Computed values

compound & system & functional & remark & quadrupole coupling C_Q of ¹⁷O [MHz] \\
\hline
low-density amorphous InGaZnO4 (4.75 g/cm³) & O atom (bonded to 1 In, 1 Ga and 2 Zn; 3.17 Å from the defect) at interstitial H (charge +1; as a hydroxyl; nearest metals Zn at 2.4 Å, Zn at 2.4 Å, Ga at 2.7 Å, In at 2.9 Å and Zn at 3.4 Å) & HSE06 on r2SCAN geometries & such values missed their lab check; a learned potential made the glass & 2.53 \\